* WMoS4 (space group Cm), Nb substituting for Mo (site 1 of 2), 1 in 6: HSE06+D3(BJ) theoretical gap between the highest occupied and lowest unoccupied levels 0.000 eV
* VTi₂O₆ (space group Pnnm, no. 58), (1 0 0) surface plane, 4.7 Å thick: PBEsol+DMFT theoretical E_g 0.00 eV
* Fe₂CaSiP (space group I4mm, no. 107), (1 0 0) surface plane, 7.7 Å thick: MGGAC net magnetic moment μ 0.89 μB per atom
* KMg4Sb3 (space group P4/mmm), neutral Sb-on-Mg antisite, 32-atom cell, from the pure elements: GGA-PBEsol (remark: doubtful) formation enthalpy 1.69 eV
* NaLiZnSe2 (space group C2/m), (110) surface, 11.4 Å film: r2SCAN meta-GGA surface formation energy 0.51 J/m2
* Al₂TaTiC₄ (space group C2/m, no. 12): DFT-LDA (remark: doubtful: it includes the strain energy of another functional's geometry) enthalpy of formation -0.14 eV/atom
* NbHf₅N₆ (space group R32, no. 155): r²SCAN+SOC enthalpy of formation -1.76 eV/atom
* c-boron nitride, neutral Nᵢ defect, B-rich environment, 54 atoms per supercell: GGA-PBEsol formation enthalpy 12.02 eV
* Cr₂Zr₃N₅ (space group C2/m, no. 12), (1 0 0) surface plane, 17.5 Å thick: HSE12s net magnetic moment μ 0.56 μB per atom
* NiSrGe₂ (space group R3̄m, no. 166), (112̄0) surface plane, 8.0 Å thick: BEEF-vdW WF 3.66 eV
* CdPb₃S₄ (space group Imm2, no. 44): r²SCAN+rVV10 volume per atom 24.8 Å³ per atom
* Zn₆MgSe₅Te₂ (space group R3m, no. 160): B1WC theoretical widest DOS gap near the Fermi level E_F 1.170 eV, theoretical gap between the highest occupied and lowest unoccupied levels 1.170 eV
* AlB2-type titanium diboride, Pb_Ti defect, 1 out of 8: HSE06 hybrid DFT substitution energy E_sub 10.51 eV
* V₅NbC₄ (space group P4/m, no. 83): PET-MAD-S 1.6 (machine-learned potential) volume per atom 9.7 Å³ per atom
* MgZrN2 (space group Pnma), (001) surface, 11.1 Å film: HISS valence band maximum below the vacuum level 4.50 eV
* InPt₂Gd (space group P6₃/mmc, no. 194): GGA-PBEsol net magnetic moment μ 1.78 μB per atom